Mg3ZnIn intermetallic (C2/m) by r2SCAN => nearest neighbours (Zn–Zn) 2.58 Å, nearest neighbours (Mg–Zn) 2.77 Å, nearest neighbours (Mg–In) 3.03 Å